DFT results

* (100)-oriented GeSiS3 surface [P21/c]: r²SCAN+rVV10 surface energy 0.14 J/m²
* Mg8Hg6AlRuTe16 [Cm]: r²SCAN+rVV10 shear modulus 13 GPa, Young's modulus 36 GPa
* LaHfTaO6 [P212121]: evGW0 from r²SCAN least direct gap by evGW0 6.68 eV
* TiGeSi [Cmcm]: DFT-r2SCAN density 5.43 g/cm³, energy above competing phases 56 meV/atom, cohesive energy 4.89 eV/atom, states at Fermi level 0.23 per eV per atom
* (001)-oriented CaHg2ZnTe4 surface [I-42m]: r²SCAN+rVV10 ionization energy 5.64 eV
* (100)-oriented HfMo3C3 surface [Pm-3m]: RPBE (remark: on the Mo2C side of (100), next to C and Mo) barrier to splitting gaseous N2 in RPBE 1.34 eV, barrier to splitting adsorbed N2 in RPBE 1.57 eV, transition-state energy for splitting N2 in RPBE 1.34 eV, energy of N2's fragments side by side in RPBE -1.61 eV
* SrZn15SeS15 [Pmc21]: r²SCANh calculated band gap 3.24 eV
* SmMgSi [P-62m]: DFT-r2SCAN volume 22.5 Å³ per atom
* (101)-oriented Ti2Co2GeTe surface [I-42d], nonmagnetic calculation: DFT-r2SCAN ionization energy 3.80 eV
* GaTi3O8 [C2/m]: r²SCAN+U volume 10.4 Å³ per atom
* Rh2ZnGe [Fm-3m]: DFT-r2SCAN magnetic moment 0.00 μB per atom
* AlSF [P42/mmc]: DFT-PBEsol magnetic moment 0.00 μB per atom
* Be2TeSe [Pna21], carriers: holes: DFT-HSE06 hole mass in HSE06, in the lightest direction 0.40 mₑ, hole mass in HSE06, in the heaviest direction 1.04 mₑ, assured density-of-states mass of the holes in HSE06 0.49 mₑ, complexity factor of the holes in HSE06 0.9, assured complexity factor of the holes in HSE06 0.9, least vertical distance from the holes' band to the next, near its edge, in HSE06 0.11 eV
* (01-12)-oriented Zr2VRe3 surface [R-3m]: DFT-r2SCAN work function 4.00 eV
* Mn4NiBi2 [I4/mcm]: DFT-r2SCAN shear modulus 33 GPa, Young's modulus 85 GPa
* LuPtAs [P-6m2]: DFT-r2SCAN density 12.69 g/cm³, cohesive energy 5.53 eV/atom, states at Fermi level 0.339 per eV per atom